Computed values

Formula & System & Functional & IAO partial charge of Cu [e] & Intrinsic atomic orbital charge on the benzimidazole ligand [e] & IAO group charge averaged over the water ligands [e] & IAO charge on the most positive H [e] & N$_α$ − N$_β$ on Cu \\
\hline
[Cu(C$_7$H$_6$N$_2$)(H$_2$O)$_5$]²⁺ complex in water & octahedral, doublet, ligand bound by 1 ring N, protonated at ring N; ligand, in any protonation state: benzimidazole & ωB97M-V/SMD//B3LYP-D4 with no outer waters & 1.44 & 0.19 & 0.07 & 0.440 & 0.79 \\